DFT results

Compound  Space group  Theory  Remark  Result  experiment
tetragonal ScMoB₃  I4₁/amd, #141  r2SCAN  -  bulk modulus 253 GPa  -
rhombohedral CaGd₂Te₂S₂  R3̄m, #166  r2SCAN+D3  -  volume 28.2 Å³/atom  -
Ca2La3Sb3As  P63/mcm  r2SCAN  -  net magnetic moment 0.05 μB/atom  -
tetragonal Cs₂Co₂S₂Cl  I4/mmm, #139  r2SCAN+rVV10  the magnetic order is undecided  largest atomic moment 2.21 μB; magnetisation 0.00 T; size of the spin polarisation at Fermi level 0.0 %; lead of parallel spins over the best other order -0.6 meV per magnetic atom  -
rhombohedral V₃Mo₃Si₂  R32, #155  r2SCAN  -  net magnetic moment 0.00 μB/atom  -
monoclinic Ba₂B₇O₈N₃  C2, #5  r2SCAN  -  volume 12.7 Å³/atom  -
tetragonal Mn₄Al  P4₁2₁2, #92  r2SCAN  -  net magnetic moment 0.00 μB/atom  -
tetragonal BaAg₂SiS₄  I4̄2m, #121  HSE06  -  theoretical band gap 2.04 eV  band gap = 2.2 eV (tetragonal)
orthorhombic Cs₂FeAlO₄  Pmn2₁, #31  PBE  -  theoretical band gap 1.78 eV  -
hexagonal LiB (lithium monoboride)  P6₃/mmc, #194  r2SCAN  -  shear modulus 43 GPa; Young's modulus 108 GPa  -
La2NH3  P-3m1  HSEsol  -  formation energy -1.00 eV/atom  -
cubic Ni₃Al₃Si₄  Im3̄m, #229  PBE  -  density 4.48 g/cm³; energy above competing phases 58 meV/atom; cohesive energy 4.65 eV/atom; states at Fermi level 0.22 per eV per atom  -